Simulation summary

Within r²SCAN+rVV10, ScIn5Se3S6 (space group P63cm, No. 185) is found to have a magnetic moment of 0.00 μB per atom.

In16O17 (space group Cm) was studied in r²SCANh, where its magnetic moment equals 0.00 μB per atom.

Within r²SCAN+rVV10, In4Bi3 (space group Cmcm, No. 63) is found to have a magnetic moment of 0.00 μB per atom.

Within DFT-r2SCAN, ScAlCTe (space group Pna21, No. 33) is found to have a magnetic moment of 0.00 μB per atom.

gamma-MoC was studied in DFT-r2SCAN, where its magnetic moment equals 0.00 μB per atom.

W2TeSeS2 (space group Cm) was studied in r²SCAN+rVV10, where its magnetic moment equals 0.00 μB per atom.

Within DFT-r2SCAN, Ti3Al (space group P63/mmc) is found to have a magnetic moment of 0.00 μB per atom.

Within DFT-r2SCAN, BiMg2SbO6 (space group R3, No. 146) is found to have a magnetic moment of 0.00 μB per atom.